Calculated properties

Formula & System & Theory & Remark & Enthalpy relative to the separated reactants at 298 K [kJ mol⁻¹] \\
\hline
product complex of the gas-phase ligand exchange InCp + AlCl3 → InCl + AlCpCl2 & multiplicity = 1 & r2SCAN-D4//ωB97X-D3(BJ) & not checked against measurements & -89.3 \\
intermediate of the gas-phase silylation Ir(CH2CHCHCH2)Cp + SiH4 → Ir(CH2CHCHCH2)(SiH3) + CpH & singlet, with only the breaking Ir–C and forming Ir–Si bonds present among the reacting bonds & r2SCAN-D4//ωB97X-D3(BJ) & not checked against measurements & -65.9 \\
pre-reaction adduct for gas-phase formation of SiCl2(NH2)(CH2CH2CH3) and SiCl(OSiH3)3 from SiCl3(CH2CH2CH3) and Si(NH2)(OSiH3)3 & singlet; second reactant: a molecular model of an amino group on oxide; surface modeled: silicon oxynitride & ωB97M-V//ωB97X-D3(BJ) & not checked against measurements & -25.2 \\
ligand-exchange intermediate for NbF5(g) + Al(CH3)2Cl(g) → NbClF4(g) + Al(CH3)2F(g) & singlet spin state, old bonds retained alongside the new & r2SCAN-D4//ωB97X-D3(BJ) & not checked against measurements & -117.4 \\
reactant complex of the gas-phase reaction Mo(CO)5 + cyclo[NHSiH2NHSiH2] → MoH(cyclo[NSiH2NHSiH2])(CO)5 & singlet; second reactant: a molecular model of a silazane ring of two Si; surface modeled: silicon nitride & PW6B95-D3(BJ)//ωB97X-D3(BJ) & not checked against measurements; a structure keeps a stray imaginary mode & -105.8 \\
MoOF4···Si(NH2)(OSiH3)3 pre-reactive complex leading to Mo(OSi(OSiH3)3)(NH2)F4 in the gas phase & singlet; second reactant: a molecular model of an amino group on oxide; surface modeled: silicon oxynitride & ωB97M-V//ωB97X-D3(BJ) & not checked against measurements & -52.5 \\
encounter complex of PtCl2(CO) and NH3 en route to the oxidative-addition product PtH(NH2)Cl2(CO) in the gas phase & multiplicity = 1 & PW6B95-D3(BJ)//ωB97X-D3(BJ) & not checked against measurements & -193.7 \\
reactant complex of the gas-phase oxidative addition Ru(CH3)Cp(CO) + SiH2Cl2 → RuH(SiHCl2)(CH3)Cp(CO) & multiplicity = 1 & PW6B95-D3(BJ)//ωB97X-D3(BJ) & not checked against measurements & -61.4 \\
reactant complex of the gas-phase protolysis MoO2Cl2 + HN(CH3)2 → MoO2(N(CH3)2)Cl + HCl & multiplicity = 1 & PW6B95-D3(BJ)//ωB97X-D3(BJ) & not checked against measurements & -87.4 \\
reactant complex of the gas-phase oxidative addition Ir(C2H4)Cp + SiH2Cl2 → Ir(SiH2Cl)(C2H4)CpCl & multiplicity = 1 & PBE0-D3(BJ)//ωB97X-D3(BJ) & not checked against measurements & -57.7 \\
the reactant complex of the gas-phase protolysis TiBr4 + H2O2 → Ti(OOH)Br3 + HBr & singlet & ωB97M-V//ωB97X-D3(BJ) & not checked against measurements & -32.5 \\
product complex of the gas-phase ligand exchange MoO2Cl2 + Al(N(CH3)2)3 → MoO2(N(CH3)2)Cl + Al(N(CH3)2)2Cl & multiplicity = 1 & PBE0-D3(BJ)//ωB97X-D3(BJ) & not checked against measurements & -225.6 \\